Computed values

monoclinic cobalt metagermanate; r2SCAN+U; average second-order on-site IFC of Co atoms 175 N/m; average second-order on-site IFC of Ge atoms 557 N/m; average second-order on-site IFC of O atoms 257 N/m
Ag2Al2Te3S (space group C2); r2SCAN+rVV10; average second-order on-site IFC of Ag atoms 48 N/m; average second-order on-site IFC of Al atoms 150 N/m; average second-order on-site IFC of Te atoms 124 N/m; average second-order on-site IFC of S atoms 139 N/m
tetragonal KSrAsO4·8H2O (space group I41md); DFT-r2SCAN; average second-order on-site IFC of K atoms 49 N/m; average second-order on-site IFC of Sr atoms 119 N/m; average second-order on-site IFC of H atoms 258 N/m; average second-order on-site IFC of As atoms 796 N/m; average second-order on-site IFC of O atoms 438 N/m
rhombohedral Zn2Sc2O5 (space group R3m); DFT-r2SCAN; average second-order on-site IFC of Zn atoms 150 N/m; average second-order on-site IFC of Sc atoms 286 N/m; average second-order on-site IFC of O atoms 192 N/m